Computed values

Crystal	Space group	System	Theory	Result
orthorhombic HfTi2VSi4	Pmm2	under 8 GPa	PBEsol	N(E) within ~0.2 eV of EF 0.585 states/eV per atom
Zr4S2Se3Te3	P3m1	-	PBE+D3(BJ)	N(E) within ~0.4 eV of EF 0.449 states/eV per atom; Hill-averaged shear modulus GH 15.96 GPa; Young's modulus (Voigt–Reuss–Hill average) 41.95 GPa; C11 95.49 GPa; C12 39.27 GPa; C13 19.93 GPa
InGaAl2S6	R3	-	SCAN	directional harmonic mean hole mass ⟨1/mh*⟩⁻¹ 0.657 mₑ
monoclinic NiSnTa2O8	C2/m	-	PBE	ΔHf -2.04 eV per atom